First-principles data

formula & case & theory & remark & result \\
\hline
3-layer stack of GaSe in AbbA CaaC AbbA stacking & stacking written from the bottom layer up, anion sites capitalized & rev-vdW-DF2 & not checked against measurements & interlayer distance between the facing atomic planes of layers 1 and 2 from the bottom 3.219 Å; interlayer distance between the facing atomic planes of layers 2 and 3 from the bottom 3.219 Å \\
H-capped silicon (100)-(2×1) surface, one H on each atom of the dimers & reaction Si-H* + BCl3 → Si-Cl* + BHCl2, 1.18 nm² surface unit cell & optB88-vdW//r2SCAN+rVV10 & not checked against measurements & energy change of reaction from isolated reactants to adsorbed products -0.42 eV; net reaction energy with reactants and products at infinite separation -0.27 eV; desorption energy E_des of the gas-phase product 0.16 eV \\